Computed values

We ran TM on a (001)-oriented orthorhombic SrNbO3 surface (11.3 Å slab) (remark: doubtful: it includes the strain energy of another functional's geometry) and found that its surface energy σ is 1.5 J/m².